Calculated properties

Task: estimate the r2SCAN+rVV10 result for an adsorbed Mn monomer on TiN(111) with a full NH overlayer that continues the N sublattice (remark: functionals disagree on its spin; an idealized termination).
Answer: d_min(adatom–N) at the lowest-energy adsorption site 2.10 Å, had at the global-minimum site (zero at the clean surface's outermost atom) 0.29 Å, q_Bader at the most stable adsorption site 0.77 e and absolute value of the Hirshfeld-projected spin moment on the adatom, most stable site 5.07 Bohr magnetons